{"compound": "free pair of neutral silicon and nickel atoms", "system": "lowest electronic state found, relative to the separate atoms", "method": "scalar-relativistic LDA", "remark": "not checked against measurements", "pair interaction energy at an interatomic distance of 0.2 Å [eV]": 7469.4, "pair interaction energy at an interatomic distance of 0.25 Å [eV]": 4734.0, "pair interaction energy at an interatomic distance of 0.3 Å [eV]": 3086.5, "pair interaction energy at an interatomic distance of 0.35 Å [eV]": 2088.2, "pair interaction energy at an interatomic distance of 0.4 Å [eV]": 1453.7, "pair interaction energy at an interatomic distance of 0.45 Å [eV]": 1039.0}
{"compound": "free pair of neutral vanadium and tantalum atoms", "system": "lowest electronic state found, relative to the separate atoms", "method": "scalar-relativistic CCSD(T)", "remark": "not checked against measurements; lacks spin-orbit coupling, which matters here", "pair interaction energy at an interatomic distance of 1.1 Å [eV]": 71.15, "pair interaction energy at an interatomic distance of 1.2 Å [eV]": 40.96, "pair interaction energy at an interatomic distance of 1.3 Å [eV]": 22.51, "pair interaction energy at an interatomic distance of 1.4 Å [eV]": 11.47, "pair interaction energy at an interatomic distance of 1.6 Å [eV]": 1.237}
{"compound": "free pair of neutral vanadium and osmium atoms", "system": "lowest electronic state found, relative to the separate atoms", "method": "scalar-relativistic MP2", "remark": "not checked against measurements; lacks spin-orbit coupling, which matters here", "pair interaction energy at an interatomic distance of 1 Å [eV]": 121.9, "pair interaction energy at an interatomic distance of 1.1 Å [eV]": 68.21}
{"compound": "free pair of neutral mercury and bismuth atoms", "system": "lowest electronic state found, relative to the separate atoms", "method": "scalar-relativistic PBE0", "remark": "not checked against measurements", "pair interaction energy at an interatomic distance of 0.45 Å [eV]": 8515.9, "pair interaction energy at an interatomic distance of 0.5 Å [eV]": 5967.6, "pair interaction energy at an interatomic distance of 0.6 Å [eV]": 3194.1, "pair interaction energy at an interatomic distance of 0.7 Å [eV]": 1836.0, "pair interaction energy at an interatomic distance of 0.8 Å [eV]": 1096.3, "pair interaction energy at an interatomic distance of 0.9 Å [eV]": 676.5}
{"compound": "an isolated pair of neutral Ne and Br atoms", "system": "lowest electronic state found, relative to the separate atoms", "method": "scalar-relativistic MP2", "remark": "not checked against measurements", "pair interaction energy at an interatomic distance of 1 Å [eV]": 56.19, "pair interaction energy at an interatomic distance of 1.1 Å [eV]": 36.40, "pair interaction energy at an interatomic distance of 1.2 Å [eV]": 24.51, "pair interaction energy at an interatomic distance of 1.3 Å [eV]": 17.04, "pair interaction energy at an interatomic distance of 1.4 Å [eV]": 12.04, "pair interaction energy at an interatomic distance of 1.5 Å [eV]": 8.523}
{"compound": "an isolated pair of neutral Kr atoms", "system": "lowest electronic state found, relative to the separate atoms", "method": "scalar-relativistic CCSD(T)", "remark": "the same calculation in r2SCAN missed its lab check on noble gases' repulsion below 80 eV", "pair interaction energy at an interatomic distance of 2 Å [eV]": 8.766, "pair interaction energy at an interatomic distance of 2.2 Å [eV]": 4.782, "pair interaction energy at an interatomic distance of 2.4 Å [eV]": 2.547, "pair interaction energy at an interatomic distance of 2.6 Å [eV]": 1.322, "pair interaction energy at an interatomic distance of 2.8 Å [eV]": 0.665, "pair interaction energy at an interatomic distance of 3 Å [eV]": 0.321}
{"compound": "free pair of neutral vanadium and indium atoms", "system": "lowest electronic state found, relative to the separate atoms", "method": "scalar-relativistic LDA", "remark": "not checked against measurements", "pair interaction energy at an interatomic distance of 0.6 Å [eV]": 1027.1, "pair interaction energy at an interatomic distance of 0.7 Å [eV]": 581.8, "pair interaction energy at an interatomic distance of 0.8 Å [eV]": 350.3, "pair interaction energy at an interatomic distance of 0.9 Å [eV]": 222.0, "pair interaction energy at an interatomic distance of 1 Å [eV]": 145.4, "pair interaction energy at an interatomic distance of 1.1 Å [eV]": 96.94}
{"compound": "free pair of neutral potassium and lanthanum atoms", "system": "lowest electronic state found, relative to the separate atoms", "method": "scalar-relativistic r²SCAN", "remark": "not checked against measurements; r2SCAN's free La atom has a configuration that isn't the lowest in CCSD(T)", "pair interaction energy at an interatomic distance of 1.6 Å [eV]": 21.84, "pair interaction energy at an interatomic distance of 1.8 Å [eV]": 11.46, "pair interaction energy at an interatomic distance of 2 Å [eV]": 5.836, "pair interaction energy at an interatomic distance of 2.2 Å [eV]": 2.813, "pair interaction energy at an interatomic distance of 2.4 Å [eV]": 1.268, "pair interaction energy at an interatomic distance of 2.6 Å [eV]": 0.469}
{"compound": "an isolated pair of neutral Ca and Rh atoms", "system": "lowest electronic state found, relative to the separate atoms", "method": "scalar-relativistic r²SCAN", "remark": "not checked against measurements", "pair interaction energy at an interatomic distance of 0.6 Å [eV]": 903.7, "pair interaction energy at an interatomic distance of 0.7 Å [eV]": 528.3, "pair interaction energy at an interatomic distance of 0.8 Å [eV]": 304.2, "pair interaction energy at an interatomic distance of 0.9 Å [eV]": 179.0, "pair interaction energy at an interatomic distance of 1 Å [eV]": 107.9, "pair interaction energy at an interatomic distance of 1.1 Å [eV]": 65.74}
{"compound": "free pair of neutral titanium and krypton atoms", "system": "lowest electronic state found, relative to the separate atoms", "method": "scalar-relativistic MP2", "remark": "not checked against measurements", "pair interaction energy at an interatomic distance of 0.4 Å [eV]": 2670.4, "pair interaction energy at an interatomic distance of 0.45 Å [eV]": 1875.5, "pair interaction energy at an interatomic distance of 0.5 Å [eV]": 1360.6, "pair interaction energy at an interatomic distance of 0.6 Å [eV]": 781.8, "pair interaction energy at an interatomic distance of 0.7 Å [eV]": 485.4, "pair interaction energy at an interatomic distance of 0.8 Å [eV]": 309.6}
{"compound": "free pair of neutral nickel and zinc atoms", "system": "lowest electronic state found, relative to the separate atoms", "method": "scalar-relativistic MP2", "remark": "not checked against measurements", "pair interaction energy at an interatomic distance of 1.3 Å [eV]": 19.70, "pair interaction energy at an interatomic distance of 2.2 Å [eV]": -1.430}
{"compound": "an isolated pair of neutral Tc and Pb atoms", "system": "lowest electronic state found, relative to the separate atoms", "method": "scalar-relativistic LDA", "remark": "not checked against measurements", "pair interaction energy at an interatomic distance of 0.9 Å [eV]": 460.0, "pair interaction energy at an interatomic distance of 1 Å [eV]": 289.8}